Calculated properties

Calculations on a Zn atom (neighbours O at 1.90, 1.92, 2.02 and 2.41 Å; nearest metal In at 3.01 Å; 2.5 Å from the defect) at an O vacancy (charge +2; the missing O was bonded to 2 In and 1 Zn; nearest metals In at 2.2 Å, Zn at 2.5 Å, Ga at 2.9 Å, In at 3.4 Å and Zn at 3.5 Å) in amorphous InGaZnO4 (cooled at 3 K/ps) with r²SCAN ΔSCF (remark: not checked against measurements; a learned potential made the glass; without the cell's charged background, about 0.2 eV higher per unit of positive charge) yield a Zn 2p chemical shift in binding energy, referenced to the average of all Zn sites in the defect-free film of 0.73 eV.